Simulation summary

[HSE] ZnTe in F-43m, B on Te's site (remark: a charge may not be stable): highest stable charge = 1 e
[optB86b-vdW on r2SCAN geometries] zirconium diboride (ZrB2) in P6/mmm, #191, Mn diffusing by the vacancy mechanism, on Zr's site, paired with a vacancy of Zr (remark: the same calculation in r2SCAN missed its lab check; may not be converged with the cell's size): activation energy of diffusion at a fixed vacancy concentration = 4.87 eV